According to HSE06, interstitial O complexed with interstitial F in diamond cubic elemental silicon (Fd-3m, #227) (charge 0, spin 1/2, about Cs symmetry, nucleus: Si with 4 Si at 2.34 to 2.36 Å, 5.39 Å from the atom with the most spin, mean of 2 alike) (remark: this charge is never the stable one) has a net spin on the atom (in its Voronoi cell) of 0.030 electrons, a net s spin on the atom (in its PAW sphere) of 0.006 electrons and a net p spin on the atom (in its PAW sphere) of 0.010 electrons.